compound	space group	theory	result
Nb4GaTe6Se2	Imm2	r²SCAN+rVV10	gallium 4s occupation number per atom 1.2; occupied Ga 4s band center relative to the valence band maximum -7.30 eV; gallium 4p occupation number per atom 1.9; niobium 4d occupation number per atom 4.2; occupied Nb 4d band center relative to the valence band maximum -2.25 eV; tellurium 5s occupation number per atom 1.7
Mg4Rh	Pbam	r²SCAN	rhodium 4d occupation number per atom 9.1; occupied Rh 4d band center relative to the Fermi level -2.19 eV
IrNiCaGe2	I-4m2	r²SCAN	nickel 3d occupation number per atom 8.9; occupied Ni 3d band center relative to the Fermi level -2.29 eV; iridium 5d occupation number per atom 8.2; occupied Ir 5d band center relative to the Fermi level -3.35 eV; germanium 4s occupation number per atom 1.5; occupied Ge 4s band center relative to the Fermi level -9.51 eV
CaLa2Mg6	P6/mmm	r²SCAN	lanthanum 5d occupation number per atom 3.0; occupied La 5d band center relative to the Fermi level -1.28 eV; lanthanum 4f occupation number per atom 0.1; occupied La 4f band center relative to the Fermi level -0.68 eV
K2PbCl4 (potassium tetrachloroplumbate(II))	Pbam	r²SCAN+rVV10	potassium 3p occupation number per atom 6.0; occupied K 3p band center relative to the valence band maximum -11.90 eV; lead 6s occupation number per atom 2.0; occupied Pb 6s band center relative to the valence band maximum -5.93 eV; lead 6p occupation number per atom 1.2; chlorine 3p occupation number per atom 5.6
Mn6BaO12	C2/m	r²SCAN+U	barium 5p occupation number per atom 5.9; occupied Ba 5p band center relative to the valence band maximum -12.20 eV; manganese 3d occupation number per atom 4.8; occupied Mn 3d band center relative to the valence band maximum -4.67 eV; oxygen 2p occupation number per atom 5.0; occupied O 2p band center relative to the valence band maximum -4.05 eV
C6H6BrCdNO3	P-1	r²SCAN+rVV10	nitrogen 2p occupation number per atom 3.7; occupied N 2p band center relative to the valence band maximum -4.06 eV; hydrogen 1s occupation number per atom 0.6; occupied H 1s band center relative to the valence band maximum -5.79 eV; cadmium 4d occupation number per atom 10; occupied Cd 4d band center relative to the valence band maximum -6.25 eV
Mn2AuC	P63/mmc	r²SCAN	manganese 3d occupation number per atom 5.6; occupied Mn 3d band center relative to the Fermi level -3.06 eV; gold 5d occupation number per atom 9.7; occupied Au 5d band center relative to the Fermi level -4.75 eV; carbon 2p occupation number per atom 3.5; occupied C 2p band center relative to the Fermi level -5.19 eV
InLa5	Cmmm	r²SCAN	lanthanum 5d occupation number per atom 2.3; occupied La 5d band center relative to the Fermi level -0.93 eV; lanthanum 4f occupation number per atom 0.1; occupied La 4f band center relative to the Fermi level -0.61 eV; indium 5s occupation number per atom 1.2; occupied In 5s band center relative to the Fermi level -5.20 eV
InPt2Tb	P63/mmc	r²SCAN	indium 5p occupation number per atom 2.1; occupied In 5p band center relative to the Fermi level -3.53 eV
AlV	P21/m	r²SCAN	vanadium 3d occupation number per atom 4.0; occupied V 3d band center relative to the Fermi level -1.90 eV; aluminum 3p occupation number per atom 2.4; occupied Al 3p band center relative to the Fermi level -3.77 eV
Mg2Ge	Pnma	r²SCAN	germanium 4s occupation number per atom 1.7; occupied Ge 4s band center relative to the Fermi level -8.60 eV; germanium 4p occupation number per atom 4.5; occupied Ge 4p band center relative to the Fermi level -2.52 eV
NaCeP2Se6	P21/c	r²SCAN+rVV10	cerium 5d occupation number per atom 1.7; cerium 4f occupation number per atom 1.2; occupied Ce 4f band center relative to the valence band maximum -0.16 eV; phosphorus 3p occupation number per atom 3.0; selenium 4p occupation number per atom 4.5; occupied Se 4p band center relative to the valence band maximum -2.70 eV
MgCo4B4	P42/nmc	r²SCAN	cobalt 3d occupation number per atom 7.9; occupied Co 3d band center relative to the Fermi level -2.48 eV; boron 2p occupation number per atom 2.7; occupied B 2p band center relative to the Fermi level -5.00 eV
Al3GaZn4Y2	P-4m2	r²SCAN	yttrium 4d occupation number per atom 2.4; occupied Y 4d band center relative to the Fermi level -2.21 eV; zinc 3d occupation number per atom 9.9; occupied Zn 3d band center relative to the Fermi level -7.81 eV; gallium 4s occupation number per atom 1.2; occupied Ga 4s band center relative to the Fermi level -6.91 eV
CoBaP	P21/c	r²SCAN	barium 5p occupation number per atom 6.0; occupied Ba 5p band center relative to the valence band maximum -14.07 eV; cobalt 3d occupation number per atom 8.0; occupied Co 3d band center relative to the valence band maximum -1.97 eV; phosphorus 3p occupation number per atom 4.3; occupied P 3p band center relative to the valence band maximum -3.60 eV
Co2(AsO4)(OH)	Pnnm	r²SCAN+U	cobalt 3d occupation number per atom 7.2; occupied Co 3d band center relative to the valence band maximum -2.66 eV; hydrogen 1s occupation number per atom 0.3; occupied H 1s band center relative to the valence band maximum -6.56 eV; arsenic 4s occupation number per atom 0.5; occupied As 4s band center relative to the valence band maximum -9.81 eV
VGaSe3	Pnma	r²SCAN	gallium 4s occupation number per atom 1.0; occupied Ga 4s band center relative to the valence band maximum -7.48 eV; gallium 4p occupation number per atom 1.7; vanadium 3d occupation number per atom 3.6; occupied V 3d band center relative to the valence band maximum -1.59 eV; selenium 4p occupation number per atom 4.5
TlH5P2O8	C2/c	r²SCAN	phosphorus 3p occupation number per atom 1.1; occupied P 3p band center relative to the valence band maximum -5.23 eV; oxygen 2p occupation number per atom 5.0; occupied O 2p band center relative to the valence band maximum -2.87 eV
Sc3SeS2	Immm	r²SCAN	scandium 3d occupation number per atom 2.0; occupied Sc 3d band center relative to the Fermi level -3.50 eV; selenium 4p occupation number per atom 4.8; occupied Se 4p band center relative to the Fermi level -5.19 eV; sulfur 3p occupation number per atom 4.8; occupied S 3p band center relative to the Fermi level -5.73 eV
Zr2Hf3As2	C2/m	r²SCAN	hafnium 5d occupation number per atom 3.2; occupied Hf 5d band center relative to the Fermi level -2.05 eV; zirconium 4d occupation number per atom 3.1; occupied Zr 4d band center relative to the Fermi level -1.77 eV; arsenic 4s occupation number per atom 1.4; occupied As 4s band center relative to the Fermi level -12.18 eV
SrPtGe2Si	I4mm	r²SCAN	platinum 5d occupation number per atom 9.0; occupied Pt 5d band center relative to the Fermi level -4.15 eV; germanium 4s occupation number per atom 1.6; occupied Ge 4s band center relative to the Fermi level -8.46 eV; germanium 4p occupation number per atom 2.8; occupied Ge 4p band center relative to the Fermi level -3.65 eV
Co23Zr6	Fm-3m	r²SCAN	zirconium 4d occupation number per atom 3.2; occupied Zr 4d band center relative to the Fermi level -2.40 eV; cobalt 3d occupation number per atom 7.8; occupied Co 3d band center relative to the Fermi level -2.75 eV
Zr4Ni2H9	P-1	r²SCAN	zirconium 4d occupation number per atom 3.1; occupied Zr 4d band center relative to the Fermi level -3.26 eV; nickel 3d occupation number per atom 8.8; occupied Ni 3d band center relative to the Fermi level -2.05 eV; hydrogen 1s occupation number per atom 1.1; occupied H 1s band center relative to the Fermi level -6.46 eV
Sc2Ir5InSi2	P4/mbm	r²SCAN	indium 5p occupation number per atom 2.3; occupied In 5p band center relative to the Fermi level -3.93 eV; silicon 3p occupation number per atom 2.8; occupied Si 3p band center relative to the Fermi level -5.35 eV
C16H32CoN6O14	P-1	r²SCAN+rVV10	nitrogen 2p occupation number per atom 3.0; occupied N 2p band center relative to the valence band maximum -5.82 eV; hydrogen 1s occupation number per atom 0.5; occupied H 1s band center relative to the valence band maximum -7.47 eV; cobalt 3d occupation number per atom 7.2; occupied Co 3d band center relative to the valence band maximum -1.81 eV
RuFe2Nb	F-43m	r²SCAN	niobium 4d occupation number per atom 4.2; occupied Nb 4d band center relative to the Fermi level -3.13 eV; iron 3d occupation number per atom 6.7; occupied Fe 3d band center relative to the Fermi level -2.78 eV; ruthenium 4d occupation number per atom 7.4; occupied Ru 4d band center relative to the Fermi level -3.06 eV
Sc6GaAs2Se3	C2/m	r²SCAN	arsenic 4s occupation number per atom 1.6; occupied As 4s band center relative to the Fermi level -11.49 eV; arsenic 4p occupation number per atom 4.1; occupied As 4p band center relative to the Fermi level -3.33 eV; selenium 4p occupation number per atom 4.8; occupied Se 4p band center relative to the Fermi level -4.68 eV
CuPtO2	Pmmm	r²SCAN+U	copper 3d occupation number per atom 9.4; occupied Cu 3d band center relative to the Fermi level -4.36 eV; platinum 5d occupation number per atom 8.2; occupied Pt 5d band center relative to the Fermi level -3.63 eV; oxygen 2p occupation number per atom 5.0; occupied O 2p band center relative to the Fermi level -6.01 eV
K3ErV2O8	P-3m1	r²SCAN	oxygen 2p occupation number per atom 4.9; occupied O 2p band center relative to the valence band maximum -1.69 eV
ThY2	R-3m	r²SCAN	yttrium 4d occupation number per atom 2.0; occupied Y 4d band center relative to the Fermi level -0.99 eV; thorium 6d occupation number per atom 3.1; occupied Th 6d band center relative to the Fermi level -1.37 eV; thorium 5f occupation number per atom 0.4; occupied Th 5f band center relative to the Fermi level -0.64 eV
NaCuSe2	Pnnm	r²SCAN	copper 3d occupation number per atom 9.5; occupied Cu 3d band center relative to the valence band maximum -2.94 eV; selenium 4p occupation number per atom 4.8; occupied Se 4p band center relative to the valence band maximum -2.25 eV